Computed values

| crystal | space group | theory | volume [Å³ per atom] |
|---|---|---|---|
| PbSi₅ | C2/m, No. 12 | ωB97X | 22 |
| AlSBr | Pmn2₁, No. 31 | MACE-MPA-0+D3(BJ) (machine-learned potential) | 27 |